DFT results

[optB88-vdW on rev-vdW-DF2 geometries] bare monoclinic ZrO2(-111), ordered monolayer of the alcohol C4H10O (R-OH → RO* + H*, R = butyl, H* on a surface anion), 2.25 molecules per nm², 1 per cell (remark: not checked against measurements): reaction energy per molecule relative to the uncoated surface and gas-phase molecules (negative = favorable) = -1.91 eV